Crystal, Symmetry, Theory, Result
K2SiZn, Cmcm, r2SCAN, shear modulus of elasticity 10 GPa; modulus of elasticity in tension 25 GPa
Y2GaP3, Imm2, r2SCAN+rVV10, volume per atom 22 Å³ per atom